Simulation summary

Q: What does PBEsol on HSE06 geometries give for Ir on Ga's site in wurtzite GaN (space group P63mc) (charge -1, spin 3/2, about C3v symmetry, nucleus: Ga with 4 N at 1.91 to 1.95 Å, 3.25 Å from the atom with the most spin, mean of 3 alike) (remark: the isotropic part lacks core polarization)?
A: The Fermi contact term for ⁶⁹Ga is 7.84 MHz and the axial hyperfine coupling constant b of ⁶⁹Ga (with A∥ = a + 2b) is -0.81 MHz.

Q: What does r2SCAN on HSE06 geometries give for a substitutional Mg impurity at the Ga site complexed with a substitutional N impurity at the O site (MgGa–NO) in beta-gallium(III) oxide (space group C2/m) (charge +3, spin 1/2, on the O site with 3 Ga at a mean 1.91 Å and the Ga site with 6 O at a mean 2.00 Å, about C1 symmetry, nucleus: Ga with 4 O at 1.77 to 1.98 Å, 2.58 Å from the atom with the most spin) (remark: the isotropic part lacks core polarization; in a test radical the isotropic part was over 25% off the all-electron value)?
A: The Fermi contact term for ⁶⁹Ga is 91.7 MHz and the axial hyperfine coupling constant b of ⁶⁹Ga (with A∥ = a + 2b) is 7.59 MHz.